{"formula": "Mg2Cd3Se5", "sg": "R3m", "xc": "DFT (PBEsol)", "remark": "doubtful", "average high-frequency dielectric constant": 6.392, "polarization-averaged long-wavelength refractive index": 2.528}
{"formula": "Pb2CdSnTe4", "sg": "R3m", "case": "+2% uniaxial strain along [0001]", "xc": "SevenNet-l3i5 (machine-learned potential)", "energy difference ΔE with respect to the unstrained lattice [meV per atom]": 1.492, "longitudinal stress in uniaxial tension (+) or compression (−) [GPa]": 0.735}
{"formula": "TaPt2 intermetallic", "sg": "#71", "xc": "WC", "ΔHf [eV/atom]": -0.77}
{"formula": "Li2CdSnBr6", "sg": "R3", "xc": "EV93", "calculated lowest direct bandgap [eV]": 2.938}
{"formula": "AlB2-type HfB2", "sg": "#191", "case": "uniaxial [11-20] strain of -3%", "xc": "DFT (PBEsol)", "remark": "without LO-TO splitting", "highest phonon wavenumber at q = 0 (without LO–TO splitting) [cm⁻¹]": 914}
{"formula": "Cs2RuClBr5", "sg": "#107", "xc": "DFT (PBEsol)", "average volume per atom [Å³/atom]": 31.9}
{"formula": "Si5C3", "sg": "I-42m", "xc": "PBE0", "calculated band-gap energy [eV]": 1.59}
{"formula": "Zr3Bi2 intermetallic", "sg": "#166", "xc": "DFT (r2SCAN)", "density of states N(E) averaged over approximately EF ± 0.2 eV [states/eV per atom]": 0.781}
{"formula": "LaAu2Zn2 intermetallic", "sg": "#69", "xc": "hybrid DFT (HSE06)", "average volume per atom [Å³/atom]": 21.2}
{"formula": "BSiPN4", "sg": "R3", "case": "+1.5% biaxial strain in the (10-10) plane", "xc": "optPBE-vdW", "calculated band-gap energy [eV]": 4.10}
{"formula": "Nb5Mo intermetallic", "sg": "#123", "xc": "vdW-DF2", "density of states N(E) averaged over approximately EF ± 0.2 eV [states/eV per atom]": 1.324}
{"formula": "copper zinc oxide (Cu2ZnO4)", "sg": "#141", "xc": "PET-OMat-S (machine-learned potential)", "lattice thermal conductivity (κxx + κyy + κzz)/3 at room temperature [W/mK]": 17.53, "lattice thermal conductivity perpendicular to the c axis at room temperature [W/mK]": 24.25, "c-axis κ_lat at room temperature [W/mK]": 4.092, "κl,avg (300 K, no isotope scattering) [W/mK]": 18.07}
{"formula": "wurtzite HgTe", "xc": "DFT (LDA)", "remark": "doubtful: it includes the strain energy of another functional's geometry", "ΔHf [eV/atom]": -0.15, "observed": "HgTe (F-43m): formation enthalpy = -33.9 kJ/mol (298 K)"}
{"formula": "In2Ga3P3As2", "sg": "R3m", "xc": "DFT (r2SCAN)", "lowest optical-branch frequency at the BZ center (negative for an imaginary mode) [cm⁻¹]": 39.92}
{"formula": "Sr2MgAl3 intermetallic", "sg": "#8", "xc": "hybrid DFT (HSE06)", "ΔHf [eV/atom]": -0.22}
{"formula": "ilmenite-type CuVO3", "sg": "#148", "xc": "SCAN", "calculated band-gap energy [eV]": 0.82}